First-principles data

| crystal | case | method | remark | migration barrier of the O vacancy [eV] |
|---|---|---|---|---|
| diffusion of the O vacancy in bulk monoclinic HfO2 | charge 0 | DFT (r2SCAN) | this method missed its lab check; not relaxed in its magnetic state | 1.95 |